Simulation summary

With optB88-vdW, we obtain for AuPtBa2 (Amm2) (at a pressure of 1.5 GPa) a volume of 30.3 Å³ per atom.

With PBEsol, we obtain for HfS2 (Pbca) an energy of formation of -1.52 eV per atom.